Simulation summary

LAK ΔSCF on r2SCAN geometries predicts that a Ga atom (neighbours O at 1.78, 1.87, 1.87 and 1.94 Å; nearest metal Zn at 2.83 Å; 1.91 Å from the defect) at an O vacancy (charge +2; the missing O was bonded to 3 Ga; nearest metals Ga at 1.7 Å, Ga at 1.9 Å, Ga at 2.5 Å, Ga at 3.3 Å and Zn at 3.3 Å) in Ga-Zn-O in the amorphous phase (Ga:Zn at. ratio 2:1) (remark: not checked against measurements; a learned potential made the glass; includes a lasting rearrangement of the glass; without the cell's charged background, about 0.2 eV higher per unit of positive charge) has a XPS chemical shift ΔEb of the Ga 2p level relative to its mean in the defect-free film of 0.28 eV.
r2SCAN ΔSCF gives a Ga atom (neighbours O at 1.82, 1.83, 1.98, 2.01 and 2.22 Å; nearest metal Ga at 2.82 Å; 2.66 Å from the defect) at an O vacancy (charge +2; the missing O was bonded to 3 Ga; nearest metals Ga at 2.4 Å, Ga at 2.7 Å, Ga at 2.8 Å, Ga at 3.0 Å and Ga at 3.0 Å) in amorphous-phase Ga2O3 (remark: not checked against measurements; a learned potential made the glass; without the cell's charged background, about 0.2 eV higher per unit of positive charge) a XPS chemical shift ΔEb of the Ga 2p level relative to its mean in the defect-free film of 0.27 eV.